Calculated properties

formula, case, functional, remark, result
reaction CO* → C* + O* on Mo(110) precovered with 2.3 acac per nm², "1.75 nm² cell, acac: acetylacetonate", RPBE//rev-vdW-DF2, the layer has a lower arrangement that the search missed; any barrier to entering the layer is left out, transition-state energy relative to the gas-phase reactant -0.33 eV
F⁻-induced Zr–O bond scission in the ZrO2 model cluster Zr(OH)3-OZr(OH)3 in water, "1 M etchant, 6 more waters treated explicitly, bond from the metal to the incoming group forms first", LC-ωPBE-D3(BJ)/SMD//B3LYP-D4, "this method missed its lab check; includes the metal's uptake of water; the metal may hold too few waters; forms with a further bridge, which can be much lower, were left out", ΔGRC relative to isolated reactants (T = 25 °C) -87.5 kJ/mol; Gibbs free energy of the first transition state (Zr-F bond formation) relative to the separated reactants at 25 °C -51.2 kJ/mol; Gibbs free energy change from the separated reactants to the bond-intact intermediate bearing a new non-water ligand on the metal center at 25 °C -124.6 kJ/mol; ΔG(isolated reactants → transition state 2) for cleavage of the Zr–O bond at 25 °C -69.8 kJ/mol; Gibbs free energy change from the separated reactants to the product complex at 25 °C -105.6 kJ/mol